With r²SCAN, we obtain for LaY3Po4 (space group No. 221) (remark: doubtful: the cell and its end members may not have kept one structure) an excess enthalpy over a mechanical mixture of Fm-3m LaPo and Fm-3m YPo of 22.38 meV/atom.
With LDA+SOC, we obtain for LaYPo2 (space group No. 123) (remark: doubtful: it includes the strain energy of another functional's geometry) an excess enthalpy over a mechanical mixture of Fm-3m LaPo and Fm-3m YPo of 25.77 meV/atom.